First-principles data

Sr2RhTiO6 (Fm-3m, #225) was studied in DFT (r2SCAN), where its plasma frequency equals 2.24 eV, its rms Fermi velocity equals 2.93 ×10⁵ m/s, its resistivity times mean free path equals 29.2 ×10⁻¹⁶ Ω m² and its spin polarisation of current equals -100 %.

C6H7ClN2O3 (P21/c) was studied in r2SCAN+rVV10, where its mean Bader charge (C) equals 0.42 e, its mean Bader charge (H) equals 0.19 e, its mean Bader charge (O) equals -0.70 e, its mean Bader charge (N) equals -0.50 e and its mean Bader charge (Cl) equals -0.76 e.

Within DFT (r2SCAN), Ru4PdGa5 (P4/mmm, #123) is found to have a states at the Fermi level of 0.61 per eV per atom.

Within DFT (r2SCAN), Ba2CaCu2CdO6 (P4/mmm, #123) is found to have a volume of 16.0 Å³ per atom.

Hf4ZrZn (P4/mmm, #123) was studied in DFT (r2SCAN), where its unscreened plasma energy of free electrons equals 4.06 eV, its least unscreened plasma energy over polarisations equals 2.93 eV, its lowest plasmon equals 16.39 eV, its plasmonic quality −ε1/ε2 at 633 nm equals 0.03, its sunlight absorbed by an opaque piece equals 41 % and its daylight through a 10 nm film equals 25 %.

Within DFT (r2SCAN), Pd4AgAu4 (I4/mmm, #139) is found to have a volume of 16.3 Å³ per atom.

Zr6MoIn (R-3, #148) was studied in DFT (r2SCAN), where its nearest neighbours (Zr–Mo) equals 2.79 Å and its nearest neighbours (Zr–In) equals 3.14 Å.

Sc6PdZn3 (P2_1/m, #11) was studied in DFT (r2SCAN), where its states at the Fermi level per eV per atom of its element (Sc 3d) equals 0.95, its states at the Fermi level per eV per atom of its element (Pd 4d) equals 0.23 and its states at the Fermi level per eV per atom of its element (Zn 3d) equals 0.020.

C16H12Br2CuN8 (P-1, #2) was studied in hybrid DFT (HSE06), where its sizes of the largest moments within atomic spheres (Cu) equals 0.63 μB.

Cs2Li2P2S6 (C2/m, #12) was studied in r2SCAN+rVV10, where its energy above hull equals 35 meV/atom, its cohesive energy equals 3.59 eV/atom and its density equals 2.75 g/cm³.

TlV4O8 (Cm, #8) was studied in hybrid DFT (HSE06), where its calculated least direct gap equals 1.45 eV and its calculated band gap with spin-orbit coupling equals 1.42 eV.

Rb2VBr4Cl2 (I4/mmm, #139) was studied in r2SCAN+U+rVV10, where its hole mass (in the ab plane) equals 0.87 m_e and its hole mass (along c) equals 29 m_e.